DFT results

Formula, System, Method, Remark, Result
non-crystalline In2O3, "O atom (bonded to 4 In; 2.96 Å from the defect) at interstitial H (charge -1; as a hydroxyl; nearest metals In at 2.7 Å, In at 2.7 Å, In at 2.8 Å, In at 3.0 Å and In at 3.1 Å)", r2SCAN, "such values missed their lab check; a learned potential made the glass; it may ionize in a larger cell; metals trap two of the electrons, and in HSE06 such forms are almost never as stable as charge +1", ¹⁷O QCC (C_Q) 1.62 MHz; quadrupolar asymmetry 0.85
"Cl/Si(100)-(2×1) (1 ML, one Cl per dimer atom)", "C atom (in C3H6O2; bonded to 3 H and C) of reacted EtCOOH (inserted into a surface Si-Si bond), areal coverage of 0.85 per square nanometer", r²SCAN+rVV10, other products may be lower, r(C-H) 1.09 Å; bond length d(C-C) 1.53 Å; perpendicular height above the outermost heavy atom of the adsorbate-free substrate 1.8 Å
hexagonal CdSe, Cd-site In, r²SCAN+rVV10, -, "net atomic charge of In from Bader analysis, defect charge state +1 1.19 e"
hcp Ru(0001) / 7 atomic planes of Ta-terminated WC-type TaN(0001) / hcp Ru(0001) junction, "bottom layer first, near-coincidence cell with 16, 13 and 16 surface unit cells, strain no more than 1.4%, twist angles between neighbouring crystals' close-packed directions θ1 = 14°, θ2 = 14°", LAK + Landauer transport, the same calculation in r2SCAN missed its lab check on sharp joins of pure metals; an idealized interface, area-specific resistance 39.7 fΩ m²; mean electron reflection probability 98.5 %; Landauer conductance per unit area 0.02482 ×10¹⁵ S/m²
"(001)-(2×1) surface of Ge, clean away from the reaction site", "reaction GeH2* → Ge* + H2(g) (elimination from an adsorbed fragment; the group's H leaves with one of its own H atoms) bridging neighbouring atoms of two dimers in one row (Ge and Ge), 2.56 nm² supercell", RPBE//r²SCAN+rVV10, not checked against measurements; includes a rearrangement after desorption; other bonds change too; the surface rearranged as it relaxed, desorption energy of the gaseous product -0.75 eV
rhodplumsite (Rh3Pb2S2), relaxed using the r2SCAN functional, r²SCAN + Boltzmann transport with a constant mean free path, this method missed its lab check, 1/(e·abs(mean RH)) at 295 K 1.17 ×10²² cm⁻³; Hall mobility μH at 295 K per nanometer of mean free path 2.39 cm²/Vs
BH3 adsorbed on bare Ir(111), "coverage 0.98 per nm², intact", r²SCAN+rVV10, "this method missed its lab check; counts from the monomer, though the vapour can be largely dimers; at best metastable, as a reacted form is lower in r2SCAN+rVV10", Ead (negative values indicate attraction to the surface) -2.95 eV
the gas-phase dissociative ionization e⁻ + SiEt3 → SiEt2⁺ + C2H5 + 2 e⁻, -, PBE0-D3(BJ)//ωB97X-D3(BJ), not checked against measurements, thermodynamic threshold (T = 0 K) 9.92 eV
N2_i molecule in a-In-Ga-Zn-O at an In:Ga:Zn atomic ratio of 1:3:2, "relative to N2 gas with EF at the conduction band minimum, for a void-adjacent site whose q = 0 configuration is molecular N2 with neither N metal-bound", HSE06, a learned potential made the glass; not checked against measurements; without dispersion; one site in one model, defect formation energy E^f[X^q] for q = 0 1.21 eV
amorphous Ga-Zn oxide (Ga:Zn = 1:5), "Zn atom (neighbours O at 1.98, 2.00, 2.01 and 2.18 Å; nearest metal Zn at 2.71 Å; 3.96 Å from the defect) at interstitial H (charge 0; as H on metal; nearest metals Zn at 1.7 Å, Zn at 1.7 Å, Ga at 2.9 Å, Zn at 3.0 Å and Zn at 3.1 Å)", LAK on r²SCAN geometries, a learned potential made the glass; the structure isn't a minimum in HSE06; this form is never the stable one in HSE06, site-projected s spin magnetisation (PAW sphere) -0.002 electrons; atomic p spin population (PAW sphere) 0.000 electrons; d-orbital spin population in the atom's PAW sphere 0.004 electrons
Ru(cyclo[C(CH2CH2)CHCHCHCHCH])(chd) adsorbed on Ru(10-15), "chd: 1,3-cyclohexadiene", rev-vdW-DF2, "a bond is so stretched that an adsorbate may be little more than its pieces; some starts fell apart, so it may be short-lived", "shortest Ru(adsorbate)–Ru(surface) bond length 2.56 Å; shortest interfacial C–Ru bond, adsorbate C to surface Ru 2.13 Å; shortest interfacial H–Ru bond, adsorbate H to surface Ru 1.97 Å; r_max(C–C), adsorbate-internal bonds 1.55 Å; maximum Ru-C bond length within the adsorbate 2.29 Å; C–H bond distance in the adsorbate 1.15 Å"
amorphous In-Ga-Zn oxide (In:Ga:Zn = 3:2:1), "In atom (bonded to 6 O; 3.66 Å from the defect) at an O vacancy (charge +2; the missing O was bonded to 2 In and 1 Zn; nearest metals In at 2.3 Å, In at 2.6 Å, Zn at 2.8 Å, Ga at 2.9 Å and Ga at 3.4 Å)", LAK on r²SCAN geometries, "such values missed their lab check, which had only other elements; a learned potential made the glass", C_Q (e²qQ/h) of ¹¹⁵In -147 MHz
dissociation of adsorbed AlCl3 into adsorbed AlCl2 and Cl on Cu(111), -, harmonic transition-state theory on r²SCAN+rVV10//rev-vdW-DF2, the same calculation in rev-vdW-DF2 missed its lab check on barriers, "log10 of the forward rate constant in s⁻¹ at 200 °C 10.6; log10 of the forward rate constant in s⁻¹ at 300 °C 10.9; log10 of the forward rate constant in s⁻¹ at 400 °C 11.2; log10 of the reverse rate coefficient in s⁻¹ per surface site at 300 °C, for unit coverages of the reacting species 11.4; log10 of the reactive sticking coefficient at 300 °C 0.0"
the gas-phase ion-pair formation e⁻ + SiF3(SH) → SiF2(SH)⁺ + F⁻ + e⁻, -, PBE0-D3(BJ)//ωB97X-D3(BJ), not checked against measurements, thermodynamic threshold (T = 0 K) 11.37 eV
amorphous Al2O3 surface bearing 7.2 OH groups per nm², "Mo(CO)6 adsorbed on a full inhibitor layer of (dimethylamino)dimethyl(octyl)silane (bound by SiMe2(nOct)(NMe2) + H* → SiC10H23* + C2H7N; 2.7 per nm²), less one molecule per cell,, cell footprint 1.11 nm², gas pressure set to 10 Pa", transition-state theory on rev-vdW-DF2//r²SCAN+rVV10, not checked against measurements; one patch of a glass that a learned potential made; the slab has a lower form; with estimated vibrations, "log10 of the equilibrium fractional coverage of the molecular (non-dissociated) precursor state at 250 °C, ignoring its reactions -8.5"
NH3* + Cl* -> NH2* + HCl* step on the Al-terminated Al3Ti(110) slab, -, rev-vdW-DF2, not checked against measurements, ΔrE for separately adsorbed species 0.94 eV